Computed values

## SiCl2CH3 adsorbed on the Si-terminated (112) surface of tetragonal WSi2
optB88-vdW//rev-vdW-DF2 results
remark: the same calculation in rev-vdW-DF2 missed its lab check; some starts fell apart, so it may be short-lived
reaction energy of formation from gaseous CH4, SiH4, HCl and H2: -2.74 eV

## Al(N(CH3)3) adsorbed on Al-terminated γ-TiAl(110)
RPBE//rev-vdW-DF2 results
remark: the same calculation in rev-vdW-DF2 missed its lab check
formation energy w.r.t. Al(s) + CH4(g) + NH3(g) + H2(g): 2.84 eV

## SiH2Cl/C54-TiSi2(111) (Si termination, Ti precoverage 17.6 nm⁻²), 1.36 nm² cell
optB88-vdW//rev-vdW-DF2 results
remark: the same calculation in rev-vdW-DF2 missed its lab check on clean surfaces; the program warned about an electronic state; an adsorbed state may be short-lived
formation energy relative to SiH4(g), HCl(g) and H2(g): -3.45 eV
coverage-induced change in adsorption energy from the clean surface (positive if weaker): -2.10 eV

## Ir(C2H4) on the Si-terminated IrSi(011) surface (axes b < a < c)
rev-vdW-DF2 results
remark: this method missed its lab check
E_f [reference phases: Ir(s), CH4(g), H2(g)]: 1.75 eV

## C2 adsorbed at the Ru/Si-terminated (110) face of CsCl-type RuSi
rev-vdW-DF2 results
remark: this method missed its lab check
energy of formation from CH4(g) and H2(g): 4.33 eV

## CH3C adsorbed on N/Ti-terminated TiN(100)
RPBE//rev-vdW-DF2 results
remark: the same calculation in rev-vdW-DF2 missed its lab check
energy of formation from CH4(g) and H2(g): 3.68 eV

## BHN(CH3)2 on the (110) surface of tungsten
r²SCAN+rVV10//rev-vdW-DF2 results
remark: the same calculation in rev-vdW-DF2 missed its lab check
reaction energy of formation from gaseous BH3, NH3, CH4 and H2: -1.87 eV

## cyclo-CCH2CH2CHCHCHCH2CH adsorbed on Rh(211)
rev-vdW-DF2 results
remark: this method missed its lab check
energy of formation from CH4(g) and H2(g): 6.05 eV